Calculated properties

| compound | functional | thermodynamically stable charge state with the Fermi level at mid-gap [e] | unique stable charge state [e] |
|---|---|---|---|
| Ta on Mo's site beside an adatom of H in free-standing monolayer 2H-MoS2 | HSE06 | 0.00 | 0.00 |